First-principles data

Fe2RhCo [Cmmm], +1.5% isotropic strain within the (100) plane; MACE-MPA-0 (machine-learned potential); strain energy E_s: 3.888 meV per atom; average in-plane normal stress (+ tensile, − compressive): 3.364 GPa
TiO2 [P3121], -1% isotropic strain within the (0001) plane; PBEsol; strain energy E_s: 0.946 meV per atom; average in-plane normal stress (+ tensile, − compressive): -0.665 GPa
EuBaHfTiO6 [F-43m], -1% isotropic strain within the (001) plane; CHGNet 0.3.0+D3(BJ) (machine-learned potential); strain energy E_s: 2.635 meV per atom; average in-plane normal stress (+ tensile, − compressive): -3.281 GPa
Cd3SSe2 [R3], +3% isotropic strain within the (0001) plane; Stillinger-Weber (force field); strain energy E_s: 17.41 meV per atom; average in-plane normal stress (+ tensile, − compressive): 3.338 GPa
rock-salt AgCl [Fm-3m], -0.5% biaxial strain in the (001) plane; GFN1-xTB (tight binding); strain energy E_s: 0.381 meV per atom; average in-plane normal stress (+ tensile, − compressive): -0.591 GPa
WMo2Si6 [C222], -2.4% uniaxial strain along [001], other dimensions held; PBE; strain energy E_s: 11.01 meV per atom; uniaxial stress (tension positive): -11.20 GPa
Pb2SnSSe2 [Immm], uniaxial strain ∥ [100]: +1.5%; PET-OMat-S (machine-learned potential); strain energy E_s: 0.878 meV per atom; uniaxial stress (tension positive): 0.671 GPa
CdHfAs2O8 [I-4m2], (001) plane strained biaxially by -2.4%, remaining dimensions unchanged; CHGNet 0.3.0 (machine-learned potential); strain energy E_s: 13.24 meV per atom; average in-plane normal stress (+ tensile, − compressive): -7.677 GPa
HfZr2NbN4 [Cmmm], +1.5% isotropic strain within the (001) plane; PET-OMAD-S (machine-learned potential); strain energy E_s: 7.488 meV per atom; average in-plane normal stress (+ tensile, − compressive): 6.825 GPa
ordered Sn0.5Ge0.5O2 [Cmmm], +1.5% uniaxial deformation along [100], cell otherwise fixed; CHGNet 0.3.0 (machine-learned potential); strain energy E_s: 2.920 meV per atom; uniaxial stress (tension positive): 5.050 GPa
ordered ZnSe0.5S0.5 [P-4m2], +1% isotropic strain within the (001) plane; PBEsol; strain energy E_s: 0.937 meV per atom; average in-plane normal stress (+ tensile, − compressive): 0.795 GPa
KNbO3 [Pm-3m], shear strain of +2.25% between the [001] and [110] directions; PET-OMat-S+D3(BJ) (machine-learned potential); strain energy E_s: 1.850 meV per atom; τ: 1.995 GPa
Si2GeO6 [C2], +1.6% isotropic strain within the (001) plane; PET-OMat-S (machine-learned potential); strain energy E_s: 1.771 meV per atom; average in-plane normal stress (+ tensile, − compressive): 1.277 GPa
NiGa2O4 [R3m], uniaxial strain ∥ [0001]: +2.25%; PET-OMat-S (machine-learned potential); strain energy E_s: 3.839 meV per atom; uniaxial stress (tension positive): 5.187 GPa
ordered Ta0.875Nb0.125C [C2/m], +1% isotropic strain within the (001) plane; PET-OMat-S (machine-learned potential); strain energy E_s: 3.667 meV per atom; average in-plane normal stress (+ tensile, − compressive): 5.197 GPa
BaCaTi2O6 [P4mm], uniaxial strain ∥ [110]: +2%; MACE-MPA-0 (machine-learned potential); strain energy E_s: 2.762 meV per atom; uniaxial stress (tension positive): 3.736 GPa
pyrite-type NiS2 [Pa-3], +2% biaxial strain in the (001) plane; PET-MAD-S 1.6 (machine-learned potential); strain energy E_s: 3.849 meV per atom; average in-plane normal stress (+ tensile, − compressive): 2.209 GPa
Ca2TiSiO6 [P4/mmm], uniaxial strain ∥ [110]: -0.5%; PBEsol; strain energy E_s: 0.303 meV per atom; uniaxial stress (tension positive): -1.632 GPa
Ni2Cu3Al3 [C2/m], -1.5% biaxial strain in the (010) plane; PET-OMAD-S (machine-learned potential); strain energy E_s: 4.155 meV per atom; average in-plane normal stress (+ tensile, − compressive): -3.749 GPa
TiNb2N3 [C2/m], -1.2% isotropic strain within the (001) plane; PET-OMat-S (machine-learned potential); strain energy E_s: 3.398 meV per atom; average in-plane normal stress (+ tensile, − compressive): -4.223 GPa
ScYAl2O6 [P-3m1], -1% isotropic strain within the (0001) plane; PET-OMat-S (machine-learned potential); strain energy E_s: 1.855 meV per atom; average in-plane normal stress (+ tensile, − compressive): -2.645 GPa
rocksalt ZnO, +2% uniaxial deformation along [110], cell otherwise fixed; PBEsol+D3; strain energy E_s: 3.735 meV per atom; uniaxial stress (tension positive): 5.780 GPa
CdTe, +2.4% isotropic strain within the (001) plane; PBE+D3(BJ); strain energy E_s: 4.537 meV per atom; average in-plane normal stress (+ tensile, − compressive): 0.842 GPa
CoNiGeSi [Pmn21], -2.4% isotropic strain within the (001) plane; PET-OMat-S (machine-learned potential); strain energy E_s: 11.84 meV per atom; average in-plane normal stress (+ tensile, − compressive): -6.288 GPa